Calculated properties

* H-covered Al(110) at a coverage of 17.8 H atoms/nm², starting from the clean surface, removal of one surface atom as Al(g), lateral cell area of 0.90 nm²: RPBE//r2SCAN+rVV10 (remark: not checked against measurements; a rebuilt layer, which a real surface needn't reach; an upper bound) E_rem, lowest value among the sites found, any ligands sourced from the surface 3.48 eV
* Br-substituted GaN(0001) (2.9 OH replaced per nm², top Ga initially 75% OH-capped and 25% H2O-capped), removal of one surface atom as GaBr3(g), lateral cell area of 1.05 nm²: RPBE//r2SCAN+rVV10 (remark: not checked against measurements; a rebuilt layer, which a real surface needn't reach; an upper bound; the polar slab has an unscreened field; the starting surface has a lower form) E_rem, lowest value among the sites found, any ligands sourced from the surface 3.08 eV
* F-containing a-Al2O3 after O → 2 F exchange at 5.4 O/nm² (rearranged structure), removal of one surface atom as AlF3(g), lateral cell area of 1.11 nm²: rev-vdW-DF2//r2SCAN+rVV10 (remark: not checked against measurements; a rebuilt layer, which a real surface needn't reach; an upper bound; one patch of a glass that a learned potential made) E_rem, lowest value among the sites found, any ligands sourced from the surface 3.07 eV
* initially bare Ge(100), with buckled dimers (p(2×2)), after adsorbing 4.7 HF per nm², removal of one surface atom as GeF4(g), 1.28 nm² cell: rev-vdW-DF2//r2SCAN+rVV10 (remark: not checked against measurements; a rebuilt layer, which a real surface needn't reach; an upper bound) E_rem, lowest value among the sites found, any ligands sourced from the surface 3.00 eV
* Ir(111), with a quarter layer of O in fcc hollows (2×2), after adsorbing 7.9 Cl per nm², removal of one surface atom as IrCl(g), 1.02 nm² cell: RPBE//r2SCAN+rVV10 (remark: not checked against measurements; an upper bound) E_rem, lowest value among the sites found, any ligands sourced from the surface 3.72 eV
* initially bare NiAl(110), after adsorbing 13.0 H per nm², removal of one surface atom as Ni(g), 0.92 nm² cell: RPBE//r2SCAN+rVV10 (remark: not checked against measurements; an upper bound) E_rem, lowest value among the sites found, any ligands sourced from the surface 4.76 eV
* Cl-covered cubic TaN(100) at a coverage of 10.4 Cl atoms/nm², starting from the clean surface, removal of one surface atom as TaCl5(g), lateral cell area of 0.77 nm²: r2SCAN+rVV10 (remark: not checked against measurements; a rebuilt layer, which a real surface needn't reach; an upper bound; r2SCAN+rVV10's magnetism here may be an artefact; the slab may be too thin; the starting surface has a lower form) E_rem, lowest value among the sites found, any ligands sourced from the surface 3.68 eV
* originally adsorbate-free NiSi(010) (space group setting Pnma, shortest cell edge b) after an uptake of 7.1 Br atoms/nm², removal of one surface atom as NiBr2(g), lateral cell area of 1.13 nm²: rev-vdW-DF2//r2SCAN+rVV10 (remark: not checked against measurements; a rebuilt layer, which a real surface needn't reach; an upper bound; the starting surface has a lower form) E_rem, lowest value among the sites found, any ligands sourced from the surface 4.22 eV
* initially clean amorphous HfO2 after adsorption of 10.0 HBr/nm², removal of one surface atom as HfBr4(g), lateral cell area of 1.20 nm²: HSE06//r2SCAN+rVV10 (remark: not checked against measurements; a rebuilt layer, which a real surface needn't reach; an upper bound; one patch of a glass that a learned potential made) E_rem, lowest value among the sites found, any ligands sourced from the surface 0.71 eV
* F-covered Mo(110) at a coverage of 10.7 F atoms/nm², starting from the clean surface, removal of one surface atom as MoF6(g), lateral cell area of 0.84 nm²: RPBE//r2SCAN+rVV10 (remark: not checked against measurements; an upper bound) E_rem, lowest value among the sites found, any ligands sourced from the surface 4.78 eV
* initially clean amorphous InGaZnO4 after adsorption of 1.7 HCl/nm², removal of one surface atom as ZnCl2(g), lateral cell area of 1.16 nm²: rev-vdW-DF2//r2SCAN+rVV10 (remark: not checked against measurements; a rebuilt layer, which a real surface needn't reach; an upper bound; one patch of a glass that a learned potential made) E_rem, lowest value among the sites found, any ligands sourced from the surface 2.96 eV
* initially clean, siloxane-capped alpha-quartz SiO2(0001) after adsorption of 4.9 × 10¹⁴ HCl molecules/cm², removal of one surface atom as H2O(g), lateral cell area of 1.44 nm²: r2SCAN+rVV10 (remark: not checked against measurements; a rebuilt layer, which a real surface needn't reach; an upper bound) E_rem, lowest value among the sites found, any ligands sourced from the surface 1.07 eV
* rearranged form of fluorinated monoclinic ZrO2(-111), with F, after adsorbing 4.5 HF per nm², removal of one surface atom as H2O(g), 1.33 nm² cell: rev-vdW-DF2//r2SCAN+rVV10 (remark: not checked against measurements; a rebuilt layer, which a real surface needn't reach; an upper bound) E_rem, lowest value among the sites found, any ligands sourced from the surface 1.31 eV
* initially clean Si(100)-p(2×2) with buckled dimers after adsorption of 1.7 HF molecules per nm², removal of one surface atom as SiF(g), lateral cell area of 1.18 nm²: HSE06//r2SCAN+rVV10 (remark: not checked against measurements; an upper bound) E_rem, lowest value among the sites found, any ligands sourced from the surface 6.10 eV
* HF-dosed β-Si3N4(0001) with 6.0 nm⁻² NH2 and 6.0 nm⁻² NH, at HF coverage 2.7 nm⁻², removal of one surface atom as NH3(g), lateral cell area of 1.50 nm²: r2SCAN+rVV10 (remark: not checked against measurements; an upper bound) E_rem, lowest value among the sites found, any ligands sourced from the surface 0.57 eV
* initially clean (100) surface of MgO after 5.7 O per nm² have each been replaced by 2 F, removal of one surface atom as MgF2(g), lateral cell area of 1.41 nm²: HSE06//r2SCAN+rVV10 (remark: not checked against measurements; a rebuilt layer, which a real surface needn't reach; an upper bound) E_rem, lowest value among the sites found, any ligands sourced from the surface 5.19 eV